First-principles data

We ran PET-MAD-S 1.6 (machine-learned potential) on Ag₂MgGeSe₂Te₂ [P1, triclinic] and found that its VRH shear modulus G is 8.74 GPa, its Hill Young's modulus EH is 24.49 GPa, its Hill-averaged Poisson ratio is 0.401, its isotropic aggregate VP is 3.196 km s⁻¹, its transverse elastic wave velocity in the polycrystal is 1.300 km s⁻¹ and its Debye temperature derived from elastic moduli is 142.4 K.
We ran PET-OMat-S (machine-learned potential) on Ga6NAs5 [P3m1] and found that its VRH shear modulus G is 30.40 GPa, its Hill Young's modulus EH is 78.61 GPa, its second-order elastic constant C11 is 98.62 GPa, its second-order elastic constant C12 is 55.16 GPa, its second-order elastic constant C13 is 30.12 GPa and its second-order elastic constant C33 is 143.3 GPa.
We ran SevenNet-l3i5 (machine-learned potential) on Co₅Cu₇ [Cmmm, orthorhombic] and found that its VRH shear modulus G is 61.22 GPa, its Hill Young's modulus EH is 166.6 GPa, its Hill-averaged Poisson ratio is 0.361, its isotropic aggregate VP is 5.609 km s⁻¹, its transverse elastic wave velocity in the polycrystal is 2.618 km s⁻¹ and its Debye temperature derived from elastic moduli is 389.3 K.
We ran PBEsol on HfPtGe [Pnma, orthorhombic] and found that its VRH shear modulus G is 89.34 GPa, its Hill Young's modulus EH is 232.2 GPa, its Hill-averaged Poisson ratio is 0.299, its isotropic aggregate VP is 4.569 km s⁻¹, its transverse elastic wave velocity in the polycrystal is 2.445 km s⁻¹ and its Debye temperature derived from elastic moduli is 319.2 K.
When Sn₃SbO₄F₃ [R3, rhombohedral] is calculated with SevenNet-l3i5 (machine-learned potential), the VRH shear modulus G is 9.55 GPa, the Hill Young's modulus EH is 22.54 GPa, the second-order elastic constant C11 is 16.12 GPa, the second-order elastic constant C12 is 1.30 GPa, the second-order elastic constant C13 is 3.96 GPa and the second-order elastic constant C33 is 84.51 GPa.
When Cu₃InSb₂ [Cmcm, orthorhombic] is calculated with PET-OMAD-S (machine-learned potential), the VRH shear modulus G is 32.83 GPa, the Hill Young's modulus EH is 87.19 GPa, the Hill-averaged Poisson ratio is 0.328, the isotropic aggregate VP is 3.953 km s⁻¹, the transverse elastic wave velocity in the polycrystal is 2.001 km s⁻¹ and the Debye temperature derived from elastic moduli is 252.4 K.
When Y₅TiZn₆ [Immm, orthorhombic] is calculated with PET-MAD-S 1.6 (machine-learned potential), the VRH shear modulus G is 27.46 GPa, the Hill Young's modulus EH is 71.98 GPa, the Hill-averaged Poisson ratio is 0.311, the isotropic aggregate VP is 4.175 km s⁻¹, the transverse elastic wave velocity in the polycrystal is 2.188 km s⁻¹ and the Debye temperature derived from elastic moduli is 262.6 K.
When CsMnVF6 [P-31c] is calculated with SevenNet-0 (machine-learned potential), the VRH shear modulus G is 8.79 GPa, the Hill Young's modulus EH is 23.31 GPa, the ω_max(Γ) of the simulation cell is 472.8 cm-1, the E − E(P312 ordering) is -0.088 meV/atom, the Hill-averaged Poisson ratio is 0.326 and the isotropic aggregate VP is 3.224 km s⁻¹.